Task: estimate the GGA-PBE result for cubic Na8SO3 (Pm-3m).
Answer: transverse sound velocity vt of the polycrystalline aggregate 3.210 km/s and Debye temperature derived from elastic moduli 414.5 K

Q: What does GGA-PBEsol give for rhombohedral B2AsSb (R3m)?
A: The atomic volume is 15.8 Å³/atom.